Calculated properties

| crystal | space group | case | method | remark | result | experimental value |
|---|---|---|---|---|---|---|
| (11-20) MoSiC<sub>2</sub> surface | P3m1 | 9.3-Å-thick slab | r2SCAN+rVV10 | - | density of states within about 0.2 eV of the Fermi level 0.343 states/eV per atom | - |
| HfSnZr<sub>2</sub>O<sub>6</sub>S<sub>2</sub> | Fmm2 | niobium on the zirconium site (Nb<sub>Zr</sub>), 1-in-4 replacement | GGA-PBEsol | - | lattice constant a 7.222 Å; lattice constant b 7.530 Å; lattice constant c 12.55 Å; mean distance from the doped site to its 4 nearest neighbours 1.928 Å; change in volume per atom -1.620 % | - |
| MgO (magnesium monoxide) | - | (001) slab, 17.0-Å-thick slab | PBE+D3(BJ) | - | ionization potential 5.24 eV | MgO (Fm-3m): ionisation energy = 6.7 eV (MIES) |
| SnSb (tin antimonide) | - | (100) slab, ~15 Å thick, outermost Sn replaced by Ge | GGA-PBE | doubtful | density of states within about 0.2 eV of the Fermi level 0.411 states/eV per atom | - |
| (11-20) GaAlPSb surface | R3m | 6.2-Å-thick slab | revPBE | - | ionization potential 4.93 eV | - |
| LiZnNbO4 | P4122 | Ti substituting for Nb, 1 in 4 | GGA-PBEsol | - | calculated widest gap near the Fermi level 2.897 eV; calculated gap between filled and empty levels 0.000 eV | - |
| monoclinic ordered CdSe₀.₁₂₅S₀.₁₂₅Te₀.₇₅ | Cm | - | GGA-PBE | - | volume 33.5 Å³ per atom | - |
| (11-20) ordered Hf<sub>0.5</sub>Zr<sub>0.5</sub>Se<sub>2</sub> surface | R-3m | 4.9-Å-thick slab | r2SCAN meta-GGA | - | ionization potential 4.88 eV | - |
| NaLiMgMn<sub>3</sub>O<sub>8</sub> | R3m | - | r2SCAN meta-GGA | doubtful: it includes the strain energy of another functional's geometry | formation energy -2.21 eV per atom | - |
| (10-10) ordered Sc<sub>0.5</sub>Ga<sub>0.5</sub>N surface | R-3m | 5.4-Å-thick slab | GGA-PBEsol | doubtful: the cells may differ in a second way, such as a distortion that only some of them made, so their differences needn't come from the stated change | ionization potential 3.68 eV | - |
| Al7AsSb6 | R3m | - | DFT-LDA | - | calculated widest gap near the Fermi level 0.394 eV; calculated gap between filled and empty levels 0.394 eV | - |
| (111) YSn<sub>3</sub> surface | Pm-3m | 10.6-Å-thick slab | GGA-PBEsol | - | work function 3.97 eV | - |
| HfNbC<sub>2</sub> | - | (11-20) slab, roughly 8 Å in thickness, a {110} face of the cubic parent, outermost niobium substituted with vanadium | GGA-PBEsol | - | work function 3.91 eV | - |
| (110) PdSn<sub>4</sub> surface | Ccce | 8.4-Å-thick slab | WC | doubtful: it includes the strain energy of another functional's geometry | surface energy 0.65 J/m² | - |
| (001) rock salt yttrium monoselenide surface | - | 8.5-Å-thick slab | GGA-PBEsol | - | mean distance to the nearest neighbour 2.758 Å; distance between the film's outermost nuclei 6.105 Å; shortest distance between two atoms 2.653 Å | - |
| SiC (carborundum) | P6<sub>3</sub>/mmc | (11-20) slab, 7.1-Å-thick slab | revPBE | - | work function 5.04 eV | SiC (4H, P63mc): work function = 4.5 eV |
| Th<sub>8</sub>CdCu<sub>3</sub> | P422 | - | r2SCAN meta-GGA | - | density 11.28 g/cm³; mean distance to the nearest neighbour 3.003 Å; mean distance from Cu to its 10 nearest neighbours 3.074 Å; mean distance from Cd to its 10 nearest neighbours 3.144 Å | - |
| Zr6CN3 | R3 | S substituting for N (site 1 of 3), 1 in 9 | GGA-PBE | - | density of states within about 0.4 eV of the Fermi level 0.531 states/eV per atom | - |
| ordered Hg<sub>0.5</sub>Zn<sub>0.5</sub>S | P3m1 | - | AM05 | doubtful: it includes the strain energy of another functional's geometry | formation energy -0.41 eV per atom | - |
| InScN2 | Cm | (010) surface, 8.9 Å film | PBE0 | - | electron affinity 2.44 eV | - |
| AlBN<sub>2</sub> | - | (010) slab, film thickness ~10 Å, plane indexed on the ordered lattice, In replacing the outermost Al atoms | HSE06 hybrid DFT | - | calculated band gap 0.00 eV | - |
| TaNb<sub>2</sub>N<sub>3</sub> | P-6m2 | carbon on the nitrogen site (C<sub>N</sub>) (next to 3 Nb and 3 Ta), x_C = 16.7% | GGA-PBE | - | lattice constant a 2.969 Å; lattice constant c 8.635 Å; mean distance from the doped site to its 6 nearest neighbours 2.230 Å; change in volume per atom 0.877 % | - |
| MgCdZn<sub>6</sub>O<sub>8</sub> | Cm | nitrogen on the oxygen site (N<sub>O</sub>) (site 2 of 6), 1-in-16 replacement | HSE06 hybrid DFT | - | calculated widest gap near the Fermi level 1.514 eV; calculated gap between filled and empty levels 0.000 eV; net spin moment of the cell 1 μB; largest spin moment on one atom 0.496 μB | - |
| L10 NiPt | P4/mmm | (110) surface, 3.8 Å film | GGA-PBEsol | - | surface energy 2.44 J/m² | - |
| Ba<sub>2</sub>PdO<sub>3</sub> | Immm | neutral interstitial oxygen (O<sub>i</sub>), 30-atom supercell, elemental reference states | GGA-PBE | - | formation energy -0.10 eV | - |
| InAlAsSb | R3m | neutral aluminum vacancy defect (Vac<sub>Al</sub>), supercell size: 28 atoms | revTPSS | - | density of states within about 0.4 eV of the Fermi level 0.385 states/eV per atom | - |
| (110) L10 AuCu surface | - | 10.0-Å-thick slab | GGA-PBEsol | - | work function 4.92 eV | - |
| Hf<sub>2</sub>ZrS<sub>3</sub>Se<sub>3</sub> | P3m1 | vanadium on the zirconium site, 1-in-4 replacement | PBE+D3(BJ) | - | calculated gap between filled and empty levels 0.000 eV | - |
| ordered SnS<sub>0.5</sub>Se<sub>1.5</sub> | P2/m | chlorine on the sulfur site (Cl<sub>S</sub>), 1-in-4 replacement | DFT-LDA | doubtful: it includes the strain energy of another functional's geometry | substitution energy -0.84 eV | - |
| rock salt scandium(III) nitride | - | - | GGA-PBE | doubtful | longitudinal speed of sound in a polycrystal 9.655 km/s; transverse speed of sound in a polycrystal 5.986 km/s; elastic Debye temperature 869.7 K | Debye temperature = 721 K |
| HfNbN2 | P3m1 | - | RPBE | - | density of states within about 0.4 eV of the Fermi level 0.351 states/eV per atom | - |
| rhombohedral indium(II) selenide | - | - | PBE+D3(BJ) | - | volume 29.2 Å³ per atom | - |